* TcO3 (Pm-3m, No. 221): PET-MAD-S 1.6 (machine-learned potential) longitudinal sound velocity vl (polycrystalline) 9.217 km s⁻¹, vt (polycrystal) 5.218 km s⁻¹, θD from elastic constants 734.8 K
* rock-salt LiCl (Fm-3m, No. 225), +1.5% biaxial strain in the (110) plane: GGA-PBEsol computed electronic band gap 6.17 eV; vs experimental value: unstrained LiCl (NaCl structure, Fm-3m): band gap 9.4 eV
* Si5Ge7 (Cm, No. 8): MACE-MPA-0 (machine-learned potential) Hill-averaged shear modulus GH 48.97 GPa, modulus of elasticity (Hill average) 122.3 GPa
* Ga4Se3S (P3m1, No. 156): PBE+D3(BJ) cell length a 3.737 Å, lattice constant c 15.85 Å, crystal density 4.745 g/cm3, average nearest-neighbor distance 2.445 Å
* CoAl2 (C2/c, No. 15), on the lattice of CoIn2: RPBE (remark: doubtful) average DOS within approximately ±0.4 eV of the Fermi level 0.843 states/eV per atom
* InGa2N3 (P3m1, No. 156): PET-OMat-S (machine-learned potential) E_form -0.27 eV/atom
* Sm3La2Fe3Ga2 (I213): GGA-PBE cell length a 9.588 Å
* KFeTi2F11 (C2/m): PBE+U highest spin moment of any atom 3.800 Bohr magnetons
* YAl4N5 (Immm, No. 71): PET-OMAD-S (machine-learned potential) Hill-averaged shear modulus GH 125.2 GPa, modulus of elasticity (Hill average) 315.3 GPa
* SnSi3C4 (P-43m, No. 215), +1% uniaxial strain along [111], other dimensions held: PET-MAD-S 1.6 (machine-learned potential) (remark: without LO-TO splitting) ω_max(Γ) 824 cm⁻¹
* PbRuSe4 (Cmmm, No. 65): MACE-MPA-0 (machine-learned potential) max. Γ phonon freq. (computed cell) 195.8 cm⁻¹
* Fe (I4/mmm), +2% biaxial strain in the (001) plane, other dimensions held: vdW-DF-C09 net magnetization 0.00 μ_B/atom; vs experimental value: Fe (bct, I4/mmm): saturation moment per atom 2.2 μB (40 K, 0.8 nm film on MgO(001), Au capped, polarised neutron reflection)
* Fe3Ni2 (C2/m, No. 12), +2.4% biaxial strain in the (100) plane, other dimensions held: GGA-PBEsol average DOS within approximately ±0.2 eV of the Fermi level 1.037 states/eV per atom, spin polarization P close to the Fermi level -61.07 %, highest spin moment of any atom 2.587 Bohr magnetons, average of the two in-plane principal stresses (tension taken as positive) 9.585 GPa; vs experimental value: unstrained Fe0.6Ni0.4 (alloy, Fm-3m): ordered moment 2.44 μB (polycrystal, for Fe, 298 K, disordered, neutron scattering)
* Ti3C2F (P-4m2, No. 115): PET-OMat-S (machine-learned potential) mean atomic volume 11.6 Å3/atom
* LaCo3B4O12 (R32, No. 155), +3% biaxial strain in the (0001) plane: GGA-PBEsol cell length a 9.623 Å, lattice constant c 7.080 Å, crystal density 4.833 g/cm3, average nearest-neighbor distance 1.518 Å, min. B–1NN distance 1.373 Å, distance from B to its farthest first-shell neighbor 1.423 Å
* LiAlSe2 (R-3m, No. 166): optB88-vdW E_form -1.10 eV/atom